We ran r2SCAN on tetragonal NbCo4Ti5 (space group P4/mmm, no. 123) and found that its a is 2.983 Å, its unit cell dimension c is 15.95 Å, its volumetric mass density is 6.647 g/cm^3 and its average nearest-neighbor distance is 2.615 Å.